Computed values

O vacancy occupied by a single H atom in amorphous In-Ga-Zn-O (In:Ga:Zn = 1:4:1), average over sites by HSE06 + transition-state theory with r2SCAN prefactors (remark: a learned potential made the glass; not checked against measurements) => order of magnitude (log10) of the per-second rate of the lowest-barrier H hop among the metals at 100 °C, charge state +1 -13.6, order of magnitude (log10) of the per-second rate of the lowest-barrier H hop among the metals at 250 °C, charge state +1 -5.8, order of magnitude (log10) of the per-second rate of the lowest-barrier H hop among the metals at 400 °C, charge state +1 -1.6
V_O defect in amorphous In-Ga-Zn oxide, In/Ga/Zn = 5/1/3, average over sites by r2SCAN + transition-state theory (remark: a learned potential made the glass; not checked against measurements) => log10 of the vacancy hop rate (s⁻¹), lowest-barrier hop, charge state +2, 100 °C 3.9, log10 of the vacancy hop rate (s⁻¹), lowest-barrier hop, charge state +2, 250 °C 6.5, log10 of the vacancy hop rate (s⁻¹), lowest-barrier hop, charge state +2, 400 °C 7.9
interstitial molecular H2 in amorphous Ga2O3, sites beside voids, averaged by HSE06 + transition-state theory with r2SCAN prefactors (remark: a learned potential made the glass; not checked against measurements) => log10 of the lowest-barrier hop rate per second for H2 migration, charge 0, at 100 °C -7.5, log10 of the lowest-barrier hop rate per second for H2 migration, charge 0, at 250 °C -2.0, log10 of the lowest-barrier hop rate per second for H2 migration, charge 0, at 400 °C 1.1
an interstitial H2 molecule in amorphous In-Ga-Zn oxide (In:Ga:Zn = 1:2:1), mean over sites beside voids by HSE06 (relaxed in HSE06) + transition-state theory with r2SCAN prefactors (remark: a learned potential made the glass; not checked against measurements) => log10 of the lowest-barrier hop rate per second for H2 migration, charge 0, at 100 °C -0.9, log10 of the lowest-barrier hop rate per second for H2 migration, charge 0, at 250 °C 2.9, log10 of the lowest-barrier hop rate per second for H2 migration, charge 0, at 400 °C 5.0